DFT results

kagome-staircase Ni3V2O8, Fe_Ni defect (site 2 of 2), 1 in 6 by SOGGA11 (remark: doubtful: it includes the strain energy of another functional's geometry) → substitution energy -0.7 eV
hcp Co (P63/mmc), Zr_Co defect, 1 in 36 by TM (remark: doubtful: it includes the strain energy of another functional's geometry) → substitution energy 0.6 eV
InGa2P3 (Pm), Se_P defect (site 6 of 6), 1 in 12 by DFT-PBEsol (remark: doubtful) → substitution energy 0.4 eV
Ga5AlSb6 (Pmm2), In substituting for Ga (site 2 of 3), 1 in 10 by DFT-r2SCAN → substitution energy 0.1 eV
PtGaSi (F-43m), Pb_Si defect, 1 in 8 by SevenNet-l3i5 (machine-learned potential) → substitution energy 1.1 eV
CuBC4N4 (P-43m), Re substituting for Cu, 1 in 4 by SCAN+rVV10 (remark: doubtful: it includes the strain energy of another functional's geometry) → substitution energy 4.3 eV
Ca3Pt6PdB2 (C2/m), Al substituting for Pt, 1 in 18 by DFT-PBEsol → substitution energy 0.4 eV
TaWMo3N5 (P3m1), Nb substituting for W, 1 in 4 by MACE-MPA-0 (machine-learned potential) → substitution energy -1.5 eV
CaH2PbO2Br2 (Cm), N_O defect (3-fold site), 1 in 8 by DFT-r2SCAN → substitution energy 5.0 eV
ZnTe (P6422), Co_Zn defect, 1 in 12 by SevenNet-l3i5 (machine-learned potential) → substitution energy 1.7 eV
enargite-type Cu3SbS4, Ge_Cu defect (site 2 of 2), 1 in 12 by DFT-HSE06 (remark: doubtful: it includes the strain energy of another functional's geometry) → substitution energy 1.5 eV
BaIrNiSi2 (I-4m2), Mn_Ir defect, 1 in 5 by BEEF-vdW (remark: doubtful: it includes the strain energy of another functional's geometry) → substitution energy 1.1 eV
Y8SiAs4S3 (R-3m), Bi_As defect (site 1 of 2), 1 in 8 by DFT-r2SCAN → substitution energy 1.9 eV
LaPt4Zn (Cmmm), Al_Zn defect, 1 in 6 by r2SCAN+SOC (remark: doubtful: it includes the strain energy of another functional's geometry) → substitution energy -1.2 eV
HfPt6Cu (P4/mmm), Mn_Cu defect, 1 in 4 by MACE-MPA-0 (machine-learned potential) → substitution energy -1.1 eV
Au3Ag2In3 (P63/mcm), Zn_Ag defect, 1 in 8 by BEEF-vdW (remark: doubtful: it includes the strain energy of another functional's geometry) → substitution energy 0.0 eV
In3AsSb2 (Cm), Te_Sb defect (next to 5 In and 1 Sb), 1 in 8 by SOGGA (remark: doubtful: it includes the strain energy of another functional's geometry) → substitution energy -0.6 eV
Sr3HfV2O9 (P-3m1), Fe_V defect, 1 in 4 by BLYP (remark: doubtful: it includes the strain energy of another functional's geometry) → substitution energy 3.5 eV
La4AgGa (P4/mcc), Hf_La defect, 1 in 16 by vdW-DF3-opt2 (remark: doubtful: it includes the strain energy of another functional's geometry) → substitution energy 0.9 eV
Sr2CaSnTe4 (P2/m), Al_Sn defect, 1 in 4 by DFT-HSE06 → substitution energy 0.8 eV
TiPtS2Se2 (Pm), Sb_Se defect (next to 1 Pt and 2 Ti), 1 in 8 by PET-MAD-S 1.6 (machine-learned potential) (remark: doubtful: it includes the strain energy of another functional's geometry) → substitution energy 1.2 eV
Ta2Co (I4/mcm), Ge_Ta defect, 1 in 16 by DFT-r2SCAN → substitution energy 0.6 eV
MgCd3Te4 (Amm2), Zn substituting for Cd (site 1 of 2), 1 in 12 by PET-OMAD-S (machine-learned potential) → substitution energy 0.0 eV
Cr4AuGeC2 (P-6m2), Sb_Cr defect (site 2 of 2), 1 in 16 by DFT-HSE06 (remark: doubtful: it includes the strain energy of another functional's geometry) → substitution energy -11.1 eV
Sn2GeSi2 (C2/m), Al substituting for Ge, 1 in 6 by DFT-PBEsol → substitution energy 0.4 eV
Ru3CoAl4 (P4/mmm), Ga_Co defect, 1 in 4 by MS0 (remark: doubtful: it includes the strain energy of another functional's geometry) → substitution energy 0.7 eV
RbYbO2 (R-3m), N_O defect, 1 in 14 by DFT-PBEsol → substitution energy 4.8 eV
ScAgSe2 (R3m), S_Se defect (6-fold site), 1 in 14 by r2SCAN+D3(BJ)-ATM+SOC (remark: doubtful: it includes the strain energy of another functional's geometry) → substitution energy -0.4 eV
LaAlTe2 (Pm), P_Te defect (next to 1 Al), 1 in 12 by DFT-r2SCAN → substitution energy 0.9 eV
AgCd2GaTe4 (I-42m), Ge_Ga defect, 1 in 4 by SevenNet-l3i5 (machine-learned potential) → substitution energy 0.9 eV
SrFe2PAs (I4mm), Pb_As defect, 1 in 5 by WC (remark: doubtful: it includes the strain energy of another functional's geometry) → substitution energy 2.6 eV
ZrCuGe2 (P4/nmm), Pd_Cu defect, 1 in 8 by DFT-HSE06 → substitution energy -0.5 eV